Computed values

| Formula | System | Theory | Remark | Result |
|---|---|---|---|---|
| gas-phase reaction WEtCl5 → WCl5 + Et | - | PBE0-D3(BJ) | spin-orbit coupling is treated only roughly | ΔH<sub>diss</sub>(298 K) of the bond 88.6 kJ/mol; ΔS<sub>rxn</sub> at 298 K and 1 bar 183 J/(mol K) |
| the gas-phase reaction Pd(PMe3)2 → Pd(PMe3) + PMe3 | - | r2SCAN-D4//PBE0-D3(BJ) | not checked against measurements | ΔH<sub>diss</sub>(298 K) of the bond 167.3 kJ/mol |
| gas-phase reaction CuCl(thf) → CuCl + THF | thf: tetrahydrofuran | PBE0-D3(BJ) | this method missed its lab check | ΔH<sub>diss</sub>(298 K) of the bond 131.6 kJ/mol; ΔS<sub>rxn</sub> at 298 K and 1 bar 139 J/(mol K) |
| gas-phase reaction GeCl2(NMe2)2 → GeCl(NMe2)2 + Cl | - | CCSD(T)//PBE0-D3(BJ) | - | ΔH<sub>diss</sub>(298 K) of the bond 398.1 kJ/mol |
| gas-phase reaction Ti(NH2)3(NMe2) → Ti(NH2)2(NMe2) + NH2 | - | ωB97M(2)//PBE0-D3(BJ) | not checked against measurements | ΔH<sub>diss</sub>(298 K) of the bond 367.4 kJ/mol |
| the gas-phase reaction Ir(CO)3(NO) → Ir(CO)3 + NO | - | CCSD(T)//PBE0-D3(BJ) | not checked against measurements | ΔH<sub>diss</sub>(298 K) of the bond 183.8 kJ/mol |
| gas-phase reaction Ti(MeCp)(OiPr)3 → Ti(MeCp)(OiPr)2 + OiPr | - | ωB97M-V//PBE0-D3(BJ) | not checked against measurements | ΔH<sub>diss</sub>(298 K) of the bond 349.5 kJ/mol; reaction Gibbs free energy at 298 K and 1 bar 292 kJ/mol; reaction Gibbs free energy at 500 K and 1 bar 250 kJ/mol; reaction Gibbs free energy at 700 K and 1 bar 208 kJ/mol |
| gas-phase reaction Cu(hfac)(CO) → Cu(hfac) + CO | hfac: hexafluoroacetylacetonato | ωB97M(2)//PBE0-D3(BJ) | this method missed its lab check | ΔH<sub>diss</sub>(298 K) of the bond 174.6 kJ/mol |
| gas-phase reaction ZnCl(NiPr2) → ZnCl + NiPr2 | - | PBE0-D3(BJ) | not checked against measurements | ΔH<sub>diss</sub>(298 K) of the bond 278.2 kJ/mol; ΔS<sub>rxn</sub> at 298 K and 1 bar 164 J/(mol K) |
| gas-phase reaction Ti(NMe2)4(NH3) → Ti(NMe2)4 + NH3 | - | CCSD(T)//PBE0-D3(BJ) | not checked against measurements; a ligand is only loosely held | ΔH<sub>diss</sub>(298 K) of the bond 13.7 kJ/mol |
| gas-phase reaction YCp2(NCO) → YCp2 + NCO | - | CCSD(T)//PBE0-D3(BJ) | not checked against measurements; the program warned about an electronic state | ΔH<sub>diss</sub>(298 K) of the bond 533.7 kJ/mol |
| gas-phase reaction W(CO)5(py) → W(CO)5 + pyridine | py: pyridine | r2SCAN-D4//PBE0-D3(BJ) | this method missed its lab check | ΔH<sub>diss</sub>(298 K) of the bond 159.7 kJ/mol |
| gas-phase reaction InF2Cl → InF2 + Cl | - | ωB97M(2)//PBE0-D3(BJ) | not checked against measurements | ΔH<sub>diss</sub>(298 K) of the bond 351.1 kJ/mol |
| gas-phase reaction TeMe(NEt2) → TeMe + NEt2 | - | ωB97M-V//PBE0-D3(BJ) | not checked against measurements; spin-orbit coupling is treated only roughly | ΔH<sub>diss</sub>(298 K) of the bond 159.6 kJ/mol; reaction Gibbs free energy at 298 K and 1 bar 108 kJ/mol; reaction Gibbs free energy at 500 K and 1 bar 72 kJ/mol; reaction Gibbs free energy at 700 K and 1 bar 36 kJ/mol |
| gas-phase reaction SiF3(OH) → SiF2(OH) + F | - | PBE0-D3(BJ) | - | ΔH<sub>diss</sub>(298 K) of the bond 655.5 kJ/mol; ΔS<sub>rxn</sub> at 298 K and 1 bar 151 J/(mol K) |
| gas-phase reaction Ir(Me-amd)(cod) → Ir(Me-amd) + cod | Me-amd: N,N'-dimethylacetamidinato, cod: 1,5-cyclooctadiene | ωB97M(2)//PBE0-D3(BJ) | not checked against measurements | ΔH<sub>diss</sub>(298 K) of the bond 507.1 kJ/mol |
| gas-phase reaction WCl5(NH2) → WCl5 + NH2 | - | ωB97M(2)//PBE0-D3(BJ) | not checked against measurements; spin-orbit coupling is treated only roughly | ΔH<sub>diss</sub>(298 K) of the bond 231.7 kJ/mol |
| the gas-phase reaction V(NtBu)(NH2)3 → V(NtBu)(NH2)2 + NH2 | - | r2SCAN-D4//PBE0-D3(BJ) | not checked against measurements | ΔH<sub>diss</sub>(298 K) of the bond 319.8 kJ/mol |
| gas-phase reaction SiCl3(NHiPr) → SiCl3 + NHiPr | - | ωB97M(2)//PBE0-D3(BJ) | not checked against measurements | ΔH<sub>diss</sub>(298 K) of the bond 448.5 kJ/mol |
| the gas-phase reaction Al(NCO)3 → Al(NCO)2 + NCO | - | CCSD(T)//PBE0-D3(BJ) | not checked against measurements | ΔH<sub>diss</sub>(298 K) of the bond 514.2 kJ/mol |
| gas-phase reaction SiCl4(thf) → SiCl4 + THF | thf: tetrahydrofuran | ωB97M(2)//PBE0-D3(BJ) | not checked against measurements; a ligand is only loosely held | ΔH<sub>diss</sub>(298 K) of the bond 14.9 kJ/mol |
| gas-phase reaction Mg(mmp)2 → Mg(mmp) + mmp | mmp: 1-methoxy-2-methyl-2-propoxo | r2SCAN-D4//PBE0-D3(BJ) | not checked against measurements | ΔH<sub>diss</sub>(298 K) of the bond 453.5 kJ/mol |
| gas-phase reaction Zr(NHEt)(NMe2)3 → Zr(NMe2)3 + NHEt | - | ωB97M-V//PBE0-D3(BJ) | not checked against measurements | ΔH<sub>diss</sub>(298 K) of the bond 391.1 kJ/mol; reaction Gibbs free energy at 298 K and 1 bar 340 kJ/mol; reaction Gibbs free energy at 500 K and 1 bar 303 kJ/mol; reaction Gibbs free energy at 700 K and 1 bar 266 kJ/mol |
| the gas-phase reaction Hf(NMe2)(OiPr)3 → Hf(NMe2)(OiPr)2 + OiPr | - | ωB97M-V//PBE0-D3(BJ) | not checked against measurements | ΔH<sub>diss</sub>(298 K) of the bond 499.3 kJ/mol; reaction Gibbs free energy at 298 K and 1 bar 443 kJ/mol; reaction Gibbs free energy at 500 K and 1 bar 402 kJ/mol; reaction Gibbs free energy at 700 K and 1 bar 361 kJ/mol |
| the gas-phase reaction GaHF2 → GaHF + F | - | ωB97M-V//PBE0-D3(BJ) | not checked against measurements | ΔH<sub>diss</sub>(298 K) of the bond 527.7 kJ/mol; reaction Gibbs free energy at 298 K and 1 bar 486 kJ/mol; reaction Gibbs free energy at 500 K and 1 bar 457 kJ/mol; reaction Gibbs free energy at 700 K and 1 bar 429 kJ/mol |
| the gas-phase reaction Si(NMe2)3(SMe) → Si(NMe2)3 + SMe | - | ωB97M(2)//PBE0-D3(BJ) | not checked against measurements | ΔH<sub>diss</sub>(298 K) of the bond 382.7 kJ/mol |
| gas-phase reaction HfBr2 → HfBr + Br | - | ωB97M(2)//PBE0-D3(BJ) | not checked against measurements; spin-orbit coupling is treated only roughly | ΔH<sub>diss</sub>(298 K) of the bond 458.8 kJ/mol |
| gas-phase reaction NbCl → Nb + Cl | - | CCSD(T)//PBE0-D3(BJ) | not checked against measurements; spin-orbit coupling is treated only roughly | ΔH<sub>diss</sub>(298 K) of the bond 431.7 kJ/mol |
| gas-phase reaction NCl → N + Cl | - | CCSD(T)//PBE0-D3(BJ) | not checked against measurements | ΔH<sub>diss</sub>(298 K) of the bond 251.8 kJ/mol |
| gas-phase reaction Sn(NH2)4 → Sn(NH2)3 + NH2 | - | PBE0-D3(BJ) | not checked against measurements | ΔH<sub>diss</sub>(298 K) of the bond 290.6 kJ/mol; ΔS<sub>rxn</sub> at 298 K and 1 bar 169 J/(mol K) |
| the gas-phase reaction ZnMe2(thf) → ZnMe2 + THF | thf: tetrahydrofuran | PBE0-D3(BJ) | not checked against measurements | ΔH<sub>diss</sub>(298 K) of the bond 24.2 kJ/mol; ΔS<sub>rxn</sub> at 298 K and 1 bar 144 J/(mol K) |
| the gas-phase reaction SeI2 → SeI + I | - | ωB97M-V//PBE0-D3(BJ) | spin-orbit coupling is treated only roughly | ΔH<sub>diss</sub>(298 K) of the bond 132.6 kJ/mol; reaction Gibbs free energy at 298 K and 1 bar 99 kJ/mol; reaction Gibbs free energy at 500 K and 1 bar 75 kJ/mol; reaction Gibbs free energy at 700 K and 1 bar 51 kJ/mol |